Computed values

Q: What does PET-OMAD-S (machine-learned potential) give for the Zn_Ti (q = 0) defect (next to 3 N) in ZnTi3CN [P-3m1, #164] (48-atom cell, from the pure elements)?
A: The formation energy is 2.36 eV.

Task: estimate the HSE06 result for the Li_i (q = 0) defect in RuScSr2O6 [R-3, #148] (30-atom cell, from the pure elements) (remark: not the ground state; doubtful: it includes the strain energy of another functional's geometry).
Answer: formation energy -0.21 eV

Task: estimate the MS1 result for the Cd_Hg (q = 0) defect (site 2 of 3) in ordered Cd0.5Hg0.5Se [P3m1, #156] (36-atom cell, from the pure elements) (remark: doubtful: it includes the strain energy of another functional's geometry).
Answer: formation energy -0.80 eV

Task: estimate the MACE-MPA-0 (machine-learned potential) result for the V_N (q = 0) defect (site 3 of 6) in CrTi3Zr2N6 [Amm2, #38] (24-atom cell, from the pure elements).
Answer: formation energy 2.80 eV

Task: estimate the PBEsol result for the Fe_Sn (q = 0) defect in Sn2Ga3FeSc3 [P-62m, #189] (27-atom cell, from the pure elements).
Answer: formation energy 1.89 eV

Q: What does HSE06 give for the V_Ga (q = 0) defect in GaZnBa [Pnma, #62] (24-atom cell, from the pure elements) (remark: doubtful: it includes the strain energy of another functional's geometry)?
A: The formation energy is 0.81 eV.

Task: estimate the LDA result for the V_Se (q = 0) defect (site 4 of 4) in Pt3SnS4Se4 [Cm, #8] (36-atom cell, from the pure elements) (remark: doubtful: it includes the strain energy of another functional's geometry).
Answer: formation energy 2.56 eV

Task: estimate the HSE06 result for the Ga_Fe (q = 0) defect (site 2 of 2) in GaFe6Mn [P-6m2, #187] (24-atom cell, from the pure elements) (remark: doubtful: it includes the strain energy of another functional's geometry).
Answer: formation energy -0.33 eV

Q: What does PET-MAD-S 1.6 (machine-learned potential) give for a neutral H interstitial in MgAg2Cu [I-4m2] (36-atom cell, from the pure elements)?
A: The formation energy is 0.36 eV.

Q: What does r2SCAN give for the He_i (q = 0) defect in Sn3In3Se8 [R-3m, #166] (28-atom cell, from the pure elements)?
A: The formation energy is 0.23 eV.

Task: estimate the r2SCAN+SOC result for the Zr_Zn (q = 0) defect in ZnMoZrHf [P4mm, #99] (32-atom cell, from the pure elements) (remark: doubtful: it includes the strain energy of another functional's geometry).
Answer: formation energy 1.40 eV

Task: estimate the MACE-MPA-0 (machine-learned potential) result for the Mo_Se (q = 0) defect (site 4 of 4) in Mo2TiWSe8 [Imm2, #44] (24-atom cell, from the pure elements) (remark: doubtful: it includes the strain energy of another functional's geometry).
Answer: formation energy 3.61 eV

Task: estimate the r2SCAN result for the V_Mo (q = 0) defect (site 1 of 2) in ReMo2TaSe8 [Pmm2, #25] (24-atom cell, from the pure elements) (remark: doubtful: it includes the strain energy of another functional's geometry).
Answer: formation energy 4.07 eV

Task: estimate the PET-MAD-S 1.6 (machine-learned potential) result for the Sc_i (q = 0) defect in GaZrSc2N [P4/mmm, #123] (40-atom cell, from the pure elements).
Answer: formation energy 4.24 eV

Task: estimate the PET-OMat-S (machine-learned potential) result for the V_N (q = 0) defect in MnMg3N3 [P-3, #147] (42-atom cell, from the pure elements).
Answer: formation energy 2.28 eV

Q: What does r2SCAN give for a neutral Cu interstitial in La2PoH4 [R-3m] (49-atom cell, from the pure elements)?
A: The formation energy is 1.49 eV.